Simulation summary

Cd2Be2SeTe3 (Fmm2) by DFT (r2SCAN) -> bulk modulus B 52 GPa
InAlHgSe4 (I-4) by DFT-PBEsol -> mass per unit volume 5.755 g/cm3, mean NN distance 2.474 Å, a-axis lattice constant 5.899 Å, cell parameter along the c axis 10.91 Å, In–neighbour distance averaged over the 4 closest atoms 2.603 Å, Al–neighbour distance averaged over the 4 closest atoms 2.411 Å
HgS (P63mc) by DFT-PBEsol -> lowest optical-branch frequency at the BZ center (negative for an imaginary mode) 14.40 cm^-1
CoPdNi4 (F-43m) by vdW-DF-cx (remark: doubtful) -> net magnetization 0.76 μB per atom